Task: estimate the VASP (PBEsol with hybrid band edges) result for 700 °C-grown Ge with 10^18.5/cm³ B doping (remark: an upper limit).
Answer: log10 of the compensating charge per cm³ 12

Task: estimate the RPBE result for the (010) surface of GdCu (Cmcm).
Answer: adsorption energy of N by RPBE -1.28 eV

Task: estimate the r²SCAN result for TlSc2AsS2 (P-3m1).
Answer: energy of formation -1.59 eV per atom

Q: What does r²SCAN+rVV10 give for cesium nitrite (CsNO₂) (Cm)?
A: The volume is 22.3 Å³ per atom.

Q: What does VASP (PBEsol with hybrid band edges) give for Cu2O, doped with 10^15 cm⁻³ Na, grown at 1100 °C with anion share 1?
A: The acceptor level is 0.145 eV.

Task: estimate the r²SCAN result for GaLiSi₂N₄ (110) (I4̄2m) (same facet, different termination) (remark: may be polar).
Answer: surface energy 2.91 J/m²

Task: estimate the r²SCAN result for K2ZnO2 (Ibam).
Answer: net moment 0.00 μB per atom

Q: What does r²SCAN give for CuZnP (Pnma)?
A: The density is 6.24 g/cm³, the energy above competing phases is 101 meV/atom, the cohesive energy is 3.03 eV/atom and the states at Fermi level is 0.05 per eV per atom.

Q: What does LDA give for AlScTeO₆ (P312)?
A: The energy of formation is -2.64 eV per atom.

Q: What does r²SCAN give for RhLaGe (P2₁/c)?
A: The volume is 21.9 Å³ per atom.

Task: estimate the r²SCAN result for tetragonal samarium vanadate (I4₁/amd).
Answer: density 5.22 g/cm³ and energy above competing phases -237 meV/atom

Task: estimate the GGA-PBE result for NbRh2 (Pnma).
Answer: density 10.82 g/cm³, energy above competing phases 8 meV/atom, cohesive energy 6.64 eV/atom and states at Fermi level 0.75 per eV per atom